| Compound | Space group | Case | Theory | Result |
|---|---|---|---|---|
| monoclinic LaScGe₂O₇ | C2, No. 5 | at 300 K | r²SCAN | κ_L along a 4.2 W/m-K; phonon thermal conductivity along b 2.9 W/m-K; lattice thermal conductivity along the c axis 4.0 W/m-K |
| monoclinic Hf₂TeS₆ | C2/m, No. 12 | - | r²SCAN+rVV10 | average on-site IFC (Hf) 174 N/m; average on-site IFC (Te) 148 N/m; average on-site IFC (S) 120 N/m |
| TiTa3O6 | R-3 | - | r²SCAN+U | Ti RMS displacement per axis at 298 K 0.060 angstrom; Ta RMS displacement per axis at 298 K 0.050 angstrom; O RMS displacement per axis at 298 K 0.071 angstrom |
| monoclinic Ba₂Ag(BO₃)₂ | C2/m, No. 12 | - | r²SCAN | average on-site IFC (Ag) 205 N/m; average on-site IFC (Ba) 97 N/m; average on-site IFC (B) 581 N/m; average on-site IFC (O) 274 N/m |
| SrCa2P2 | P-3m1 | - | r²SCAN and r²SCAN+rVV10 | highest longitudinal-optic (LO) polar mode frequency 341 cm⁻¹ |
| γ-TiCu | P4/nmm, No. 129 | - | r²SCAN | Ti RMS displacement per axis at 0 K 0.041 angstrom; Cu RMS displacement per axis at 0 K 0.044 angstrom |
| orthorhombic gadolinium(III) sulfide | Pnma, No. 62 | - | r²SCAN | average vibrational frequency of the gadolinium atoms 106 cm⁻¹; average vibrational frequency of the sulfur atoms 231 cm⁻¹ |
| tetragonal In₂GeTe₄ | I4̄, No. 82 | positive charge carriers (holes) | HSE06 + SOC | Seebeck coefficient at 900 K and a carrier concentration of 1e+18 cm⁻³ 316 μV/K; Seebeck coefficient at 900 K and a carrier concentration of 1e+19 cm⁻³ 516 μV/K; Seebeck coefficient at 900 K and a carrier concentration of 1e+20 cm⁻³ 328 μV/K; Seebeck coefficient at 900 K and a carrier concentration of 1e+21 cm⁻³ 130 μV/K |